{"formula": "β-Si3N4(0001) with 6.0 OH/nm² and 6.0 NH/nm²", "case": "trimethoxy(propyl)silane adsorbed, 1.50 nm² periodic slab model", "xc": "r²SCAN+rVV10", "remark": "the slab has a lower form", "change in the cell's dipole moment on adsorption (positive if its positive end points outward) [e Å]": 0.77, "zero-point correction to the adsorption energy [eV]": 0.05}
{"formula": "amorphous SiO2 with 4.1 OH per nm², carrying the product of O-H* + Mo(PhEt)2 → O-Mo(PhEt)(PhEt·H)*", "case": "H2 adsorbed, 1.45 nm² cell", "xc": "r²SCAN+rVV10", "remark": "one patch of a glass that a learned potential made; the precursor's own reaction is doubtful; the slab has a lower form", "change in the cell's dipole moment on adsorption (positive if its positive end points outward) [e Å]": -0.01, "zero-point correction to the adsorption energy [eV]": 0.06, "harmonic entropy of adsorption (250 °C, 1 bar) [J/(mol K)]": -73}